DFT results

According to DFT-r2SCAN, monoclinic SnHgAu<sub>2</sub>SeTe<sub>3</sub> [#8] has a volume of 31.6 Å³ per atom. According to DFT-HSE06, monoclinic HgSnTeSe [#8] has a volume of 33.3 Å³ per atom.